Simulation summary

r2SCAN with HSE06 band edges gives a Be_B center in Al₇BN₈ [Cm, no. 8] (in the growth that favours it most) (remark: further charges may be stable) an E_form at the VBM (q = 0) of 0.09 eV and an E_form at the VBM (q = -1) of 1.16 eV. r2SCAN+rVV10 with HSE06 band edges predicts that As on Se's site in K2GeSe3 [P-1] (site 2i at 0.28 0.96 0.47) has an E(0/+) - E_VBM of 0.76 eV, a donor ionization energy (0/+) of 1.90 eV, an acceptor ionization energy (-/0) of 1.37 eV and an E_CBM - E(-/0) of 1.29 eV. DFT-HSE06 predicts that interstitial H in SrZr4(PO4)6 [R-3] has an E(-/+) - E_VBM of 4.74 eV and an E_CBM - E(-/+) of 1.68 eV. r2SCAN+rVV10 gives thallium bismuth telluride(101̄4) [R3̄m, no. 166] (Te-terminated, with TlBi beneath) a mean of the two principal surface stresses (tension positive) of 0.0 N/m. r2SCAN with HSE06 band edges predicts that Al on Sn's site in α-PbO2-type SnO2 [Pbcn] (remark: further charges may be stable) has an acceptor ionization energy (-/0) of 1.47 eV and an E_CBM - E(-/0) of 1.66 eV. r2SCAN+rVV10 with HSE06 band edges gives a Va_Se center in arsenic triselenide [Pnma, no. 62] (site 4c at 0.21 0.25 0.31) (remark: further charges may be stable; The perfect crystal gains by a distortion that a defect or a carrier set off in another calculation, so it is probably unstable at 0 K, and these numbers are for the undistorted form; From another starting structure this defect rearranged the whole cell, so a lower form exists, its energies are upper limits, and its levels may be wrong) an E(0/2+) - E_VBM of 0.83 eV and an E_CBM - E(0/2+) of 0.44 eV. r2SCAN with HSE06 band edges gives an Al_Zr center in Ca₂ZrO₄ [Pbam, no. 55] (in the growth that favours it most) a ΔHf (EF = E_VBM + Eg/2) of 0.65 eV. RPA+ on r2SCAN's orbitals predicts that Nᵢ diffusion in bulk 2H-tungsten disulfide (1- charge state) (remark: this method missed its lab check) has a hopping barrier within the (0 0 1) plane of 2.92 eV. DFT-HSE06 predicts that Mg2IBr3 [P-3m1] has a calculated 1L band gap of 5.57 eV. DFT-r2SCAN gives the (100) surface of Heusler Rh2MnSn [Fm-3m] (ending in 2 Rh over MnSn) a work function φ of 4.42 eV. DFT-r2SCAN predicts that ErNiB₄(211) [Pbam, no. 55] (ErNiB₄-terminated, with ErNiB₄ beneath) has a work function φ of 4.04 eV. r2SCAN with HSE06 band edges gives Ti vacancy in CaTiSiO5 [C2/c] an unpaired electron number in the q = -2 state of 0.00 and an unpaired electron number in the q = -4 state of 0.00. RPA+ on HSE06's orbitals predicts that Caᵢ diffusion in rutile titanium dioxide (2+ charge state) (remark: The test that the top is a first-order saddle didn't settle; In earlier runs, with structures that HSE06 relaxed itself, its barrier was 1.40 eV, so r2SCAN's may not suit this or the later methods; this method missed its lab check) has a migration barrier along [0 0 1] of 1.37 eV. DFT-r2SCAN predicts that MgSnF₄(001) [P1̄, no. 2] (Sn-terminated, with 2 F beneath, from the bulk band edges) has an electron affinity of 2.07 eV. DFT-HSE06 gives a Ta_Zn center in zinc-blende ZnSe (remark: further charges may be stable) an E_ZPL (electron capture, initial charge +2) of 1.53 eV, an E_rel (e⁻ capture at q = +2) of 0.28 eV, a mean energy of the phonons coupled to electron capture by a center of charge +2 of 24 meV, a HR factor S, lower limit (e⁻ capture, charge state +2) of 11.5, a classical NMP barrier (e⁻ capture, initial charge state +2) of 1.39 eV and a PL peak position for radiative electron capture by the +2 charge state of 1.25 eV. DFT-r2SCAN predicts that a dilute W solute in Hf₅Ge₃ [P6₃/mcm, no. 193] (remark: it replaces Hf) has a ΔH_sol at saturation of 0.48 eV and a ΔV of -7.1 Å³ per solute atom.